DFT results

Task: estimate the r²SCAN, averaged at 300 K result for Mg3Sn2P4Te in P1.
Answer: average effective mass of holes 0.64 m_e